* Sr4La2MgRu2O12 in P4/nmm: r²SCAN orbital-resolved DOS at E$_F$ for Sr 4d (eV⁻¹ per Sr atom) 0.026, orbital-resolved DOS at E$_F$ for La 5d (eV⁻¹ per La atom) 0.003, orbital-resolved DOS at E$_F$ for La 4f (eV⁻¹ per La atom) 0.002, orbital-resolved DOS at E$_F$ for Ru 4d (eV⁻¹ per Ru atom) 0.95, orbital-resolved DOS at E$_F$ for O 2p (eV⁻¹ per O atom) 0.071
* tetragonal Pt$_4$TaZn$_3$ in P4/mmm: r²SCAN calculated SOC-corrected band gap 0.00 eV
* tetragonal Au$_2$GaLa$_5$ in I4/mcm: r²SCAN orbital-resolved DOS at E$_F$ for La 5d (eV⁻¹ per La atom) 1.02, orbital-resolved DOS at E$_F$ for La 4f (eV⁻¹ per La atom) 0.13, orbital-resolved DOS at E$_F$ for Au 5d (eV⁻¹ per Au atom) 0.091, orbital-resolved DOS at E$_F$ for Ga 4s (eV⁻¹ per Ga atom) 0.050, orbital-resolved DOS at E$_F$ for Ga 4p (eV⁻¹ per Ga atom) 0.68
* Ca2MgRh3 in P63/mmc: r²SCAN elastic stiffness C11 165 GPa, elastic stiffness C12 86.6 GPa, elastic stiffness C13 57.0 GPa, elastic stiffness C33 156 GPa, elastic stiffness C44 16.8 GPa
* monoclinic Pd$_2$Y$_2$Zn$_3$ in C2/m: r²SCAN 400–700 nm absorption cross section per volume of a sphere in water in the small-particle limit 25 μm²/μm³, 700–1350 nm absorption cross section per volume of a sphere in water in the small-particle limit 4.8 μm²/μm³
* tetragonal Rh$_2$Ti$_3$V in P4/mmm: r²SCAN (remark: metallic, and in good metals electrons carry most of the heat) B/G ratio 2.77, longitudinal sound velocity v$_L$ 5.89 km s⁻¹, v$_t$ 2.91 km s⁻¹, mean sound velocity v$_m$ 3.27 km s⁻¹, Debye temperature 396 K, κ$_{min}$ 1.1 W/(m·K)
* monoclinic RhSnTi in Cm: r²SCAN calculated band gap E$_g$ 0.43 eV
* monoclinic K$_2$Zr(C$_2$O$_4$)$_3$·2H$_2$O in C2/c: r²SCAN+rVV10 valence-band separation E$_{v1}$ − E$_{v2}$ 0.00 eV
* rhombohedral Ge$_2$HfZr in R$\bar{3}$m: r²SCAN orbital-resolved DOS at E$_F$ for Hf 5d (eV⁻¹ per Hf atom) 0.19, orbital-resolved DOS at E$_F$ for Zr 4d (eV⁻¹ per Zr atom) 0.23, orbital-resolved DOS at E$_F$ for Ge 4s (eV⁻¹ per Ge atom) 0.002, orbital-resolved DOS at E$_F$ for Ge 4p (eV⁻¹ per Ge atom) 0.19
* Ca2Mg3Zn in P63/mmc: r²SCAN R at λ = 450 nm 72 %, R at λ = 550 nm 75 %, R at λ = 633 nm 79 %, R at λ = 650 nm 79 %
* hexagonal Al$_3$Hf$_5$ in P6$_3$/mcm: r²SCAN product of resistivity and electron mean free path along the least favourable axis 24.1 ×10⁻¹⁶ Ω m², current spin polarisation P -5 %
* triclinic B$_2$Li$_3$NiO$_6$ in P$\bar{1}$: r²SCAN+U shifted to the HSE06 gap n(589 nm) at 37° from the b axis 1.72, n(589 nm) at 55° from the a axis 1.95, n(589 nm) at 37° from the a axis 2.13
* monoclinic B$_5$LiO$_{10}$Pb$_2$ in P2$_1$/m: r²SCAN Pb 6s PDOS per atom integrated over occupied states 1.9, occupied Pb 6s band centre relative to the VBM -5.38 eV, Pb 6p PDOS per atom integrated over occupied states 0.8, occupied Pb 6p band centre relative to the VBM -2.89 eV, B 2p PDOS per atom integrated over occupied states 1.1, occupied B 2p band centre relative to the VBM -5.46 eV
* tetragonal Fe$_2$Ni$_2$O$_7$Sr in I4/mmm: r²SCAN+U mean net atomic charge of Sr from Bader analysis 1.66 e, mean net atomic charge of Ni from Bader analysis 1.37 e, mean net atomic charge of Fe from Bader analysis 1.94 e, mean net atomic charge of O from Bader analysis -1.18 e
* hexagonal AlAuMn in P6$_3$/mmc: r²SCAN Mn 3d PDOS per atom integrated over occupied states 5.6, barycentre of the filled part of the Mn 3d band referenced to the Fermi energy -3.34 eV, Au 5d PDOS per atom integrated over occupied states 9.6, barycentre of the filled part of the Au 5d band referenced to the Fermi energy -6.02 eV, Al 3p PDOS per atom integrated over occupied states 2.7, barycentre of the filled part of the Al 3p band referenced to the Fermi energy -4.02 eV
* Sm2CF2 in P-3m1: r²SCAN volume per atom 15.9 Å³/atom